Calculated properties

We ran HSE06 on Pd3Se4 (Fd-3m, No. 227) and found that its density of states within about 0.4 eV of the Fermi level is 0.341 states/eV per atom.